- amorphous In-Ga-Zn oxide (In:Ga:Zn = 2:1:1), Ga atom (bonded to 5 O; 3.77 Å from the defect) at an O vacancy holding one H (charge +1; as H on metal; the missing O was bonded to 3 In and 1 Zn; nearest metals In at 1.9 Å, In at 2.2 Å, In at 2.3 Å, Ga at 3.5 Å and Zn at 3.5 Å): LAK on r²SCAN geometries (remark: such values missed their lab check; a learned potential made the glass; includes a lasting rearrangement of the glass) ⁷¹Ga QCC (C_Q) 18.3 MHz
- amorphous In-Ga-Zn oxide (In:Ga:Zn = 1:3:2), Ga atom (bonded to 4 O; 3.13 Å from the defect) at interstitial H (charge -1; as a hydroxyl; nearest metals Zn at 2.4 Å, Zn at 2.5 Å, Zn at 2.8 Å, In at 2.9 Å and Ga at 2.9 Å): HSE06 on r²SCAN geometries (remark: such values missed their lab check; a learned potential made the glass; metals trap two of the electrons, and in HSE06 such forms are almost never as stable as charge +1) ⁷¹Ga QCC (C_Q) -13.0 MHz